Compound, Symmetry, Case, Theory, Volume [A^3/atom]
Ge2Si2Sn, "Cm, No. 8", at 1 GPa, PBEsol, 23.3